Computed values

At the DFT-LDA level, cubic PbHfO3 (Pm-3m) shows a hole mass (harmonic mean over directions) of 0.443 m_e.